* AgCu2AsTe4 (space group I-42m, #121), +0.8% isotropic strain within the (001) plane: r²SCAN+D3(BJ) volume per atom 27.6 Å^3/atom